First-principles data

| formula | case | functional | remark | C 1s core ionization energy (relative to the vacuum level of the surface with no adsorbate, calibrated using one experimental peak) [eV] |
|---|---|---|---|---|
| clean monoclinic HfO2(-111) slab | C atom (bonded to 3 H and C) of intact adsorbed EtCOOH, at a coverage of 0.76/nm² | r2SCAN ΔSCF on r2SCAN+rVV10 geometries | its lab check passed, but had no case like this; at best metastable, as a reacted form is lower; a bond of the surface opens | 289.84 |